DFT results

With HSE06, we obtain for barium metatitanate [C2/c, #15] a length of lattice vector a of 11.03 Å, a b lattice parameter of 10.89 Å, a cell parameter along the c axis of 6.122 Å, a D_calc of 4.326 g/cm^3, a ⟨d_NN⟩ of 1.948 Å and a β angle of the conventional unit cell of 103.2 °. In experiments on BaTiO3 (P4mm), the density is 6.02 g/cm³ (300 K).
Calculations on iridium replacing cobalt (site 1 of 2) in Co2YLa [C2, #5] (1 of 14 replaced) with vdW-DF-cx (remark: doubtful: it includes the strain energy of another functional's geometry) yield a ΔE_sub of -1.3 eV.
Calculations on selenium replacing cadmium in cadmium indium oxide [I41/amd, #141] (1 of 4 replaced) with HSE06 yield a calculated widest DOS gap near the Fermi level E_F of 1.091 eV and a calculated energy gap between occupied and unoccupied states of 1.020 eV.
Calculations on neutral sulfur on the tellurium site in ordered Mg0.5Cd0.5S0.5Te0.5 [Pmm2, #25] (supercell size: 32 atoms, reference: pure elements) with PBEsol yield a ΔE_f of -0.9 eV.